{"compound": "bare Co(0001)", "system": "ordered monolayer of the phosphonic acid C12H24F3O3P (R-PO(OH)2 → RPO3H* + ½ H2, R = 12,12,12-trifluorododecyl), 3.17 molecules per nm², 1 per cell", "method": "optB88-vdW on rev-vdW-DF2 geometries", "remark": "not checked against measurements; uncertain by about 0.2 μB", "change in the ferromagnetic slab's spin magnetic moment on monolayer formation [μB per molecule]": 0.1}